Formula & Symmetry & Theory & Remark & Surface energy [J/m²] \\
\hline
orthorhombic ZnSnN2(110) surface & Pna21 & r2SCAN & may be polar & 1.60 \\